Computed values

crystal, symmetry, case, method, remark, result
CaTa2O6, P4/mmm, on the lattice of SrTa2O6, r2SCAN, -, calculated smallest valence-to-conduction band gap at the same k-point 2.869 eV
cubic Mg2AuRh, Fm-3m, -, PBEsol, -, E_form -0.51 eV per atom
monoclinic ordered Mg0.25Cd0.75Te0.75Se0.25, Pm, -, PET-MAD-S 1.6 (machine-learned potential), -, bulk modulus B0 39 GPa
Cd3ZnO4, Pm, -, r2SCAN, -, mean atomic volume 15.0 Å^3/atom
half-Heusler TiPtGe, F-43m, at 6 GPa, evGW0@r2SCAN, -, calculated smallest valence-to-conduction band gap at the same k-point 2.413 eV
rhombohedral Na2MnSnCl6, R3, -, HISS, without LO-TO splitting, top zone-centre optical mode 253 cm^-1
SrMg2PtSn, Fmm2, -, PBEsol, -, mean atomic volume 24.2 Å^3/atom
tetragonal ordered AgBr0.2I0.8, I4/mmm, under biaxial strain of +1% in the (110) plane, DSH+SOC, -, calculated E_gap 2.30 eV
orthorhombic SrAu2InSn, Imm2, -, r2SCAN+rVV10, -, mean atomic volume 24.5 Å^3/atom
rhombohedral Ca2Y4SO7, R3m, -, r2SCAN, -, E_form -3.44 eV per atom
rhombohedral Ba2CuZn, R3m, -, optB88-vdW, -, mean atomic volume 37.0 Å^3/atom
trigonal AlSiP, P3m1, under biaxial strain of -4.5% in the (0001) plane, r2SCAN, -, wavenumber of the lowest-lying optical phonon at the Brillouin zone centre (negative if imaginary) 94.76 cm^-1; isotropic average of the lattice thermal conductivity tensor at 300 K 88.48 W m⁻¹ K⁻¹; in-plane (⊥ c) lattice thermal conductivity at 300 K 90.65 W m⁻¹ K⁻¹; κL along the c axis at 300 K 84.13 W m⁻¹ K⁻¹; average lattice thermal conductivity of the isotopically pure crystal at 300 K 89.51 W m⁻¹ K⁻¹
monoclinic Sr3Ca3GeO8, C2/m, "(001)-plane biaxial strain: +3%, cell clamped out of plane", PBEsol, without LO-TO splitting, top zone-centre optical mode 496 cm^-1
tetragonal LaCoIrGe2, I-4m2, -, r2SCAN, -, unit-cell parameter a 4.110 Å; unit-cell parameter c 10.63 Å; ρ 9.898 g/cm^3; mean nearest-neighbor separation 2.577 Å
orthorhombic GaBNP, Pmc2_1, -, PBEsol, -, mean atomic volume 11.7 Å^3/atom
rhombohedral SrIrZn2, R3m, -, PBEsol, -, E_form -0.24 eV per atom